NiPt4Fe5 (Pmmm) (+3.6% biaxial (001) strain at constant perpendicular cell length) was studied in GGA-PBEsol, where its net moment equals 1.66 μB per atom.
Within r²SCAN, Y2ScTiO6 (R-3) is found to have a volume of 12.3 Å³ per atom.
SnIn2F4 (I4/mmm) (same cell size and shape as In2PbF4) was studied in evGW0@r2SCAN, where its theoretical band gap equals 2.35 eV.
TiCaH4 (R-3m) (same cell size and shape as SrTiH4) was studied in GGA-PBEsol, where its bulk modulus equals 51 GPa.
Within HISS, NiSeO4 (Cmcm) (remark: not the ground state) is found to have a net moment of 0.33 μB per atom.
Within DFT-LDA, Si6CSn4Ge (P1) is found to have a density of states within about 0.4 eV of the Fermi level of 0.083 states/eV per atom.
FeRb5P2 (P6_3/mmc) was studied in GGA-PBE, where its net moment equals 0.40 μB per atom.
Cd5Se4Te (R3m) (+1% biaxial strain in the (11-20) plane) was studied in HSE, where its strain normal to the (11-20) plane equals -0.937 %.
Within SOGGA11, anti-B-sesquioxide-type Mg3N2 is found to have a mean electron mass of 0.21 electron masses.
FeMn (P6mm) was studied in GGA-PBEsol (remark: doubtful: the cells may be in different spin or electronic states, so their differences needn't come from the stated change), where its energy relative to the P-3m1 order equals 20.98 meV/atom.
Within HSE, Sr5N2Se2 (C2/m) is found to have a mean electron mass of 0.27 electron masses.
Within HSE, Sc2C (P-3m1) (-2.25% biaxial strain in the (0001) plane) is found to have a density of states within about 0.2 eV of the Fermi level of 0.491 states/eV per atom, a mean Fermi velocity of 2.759 10⁵ m/s, an energy relative to the unstrained cell of 15.53 meV/atom and a mean in-plane stress, positive in tension of -6.478 GPa.
Within HSE, wurtzite MnS (at p = 0.5 GPa) (remark: not the ground state) is found to have a largest spin moment on one atom of 4.513 μB. In experiments on MnS (wurtzite, P63mc) at ambient pressure, the ordered moment is 5 μB (for Mn).
In3Y2LaSe6 (C2/m) (ordering with C2/m symmetry, 56% of pairs unlike) was studied in HSE, where its theoretical band gap equals 1.45 eV.
LaSO (Cmce) (under biaxial strain of -2.4% in the (010) plane) was studied in r²SCAN, where its longest distance from S to its first shell of neighbours equals 2.083 Å and its strain normal to the (010) plane equals 1.810 %.
Within GGA-PBEsol, PtSnS2Te2 (Imm2) (uniaxial strain ε = +2% along [010]) is found to have a density of states within about 0.4 eV of the Fermi level of 0.301 states/eV per atom, an energy relative to the unstrained cell of 1.164 meV/atom and a uniaxial stress, positive in tension of 0.751 GPa.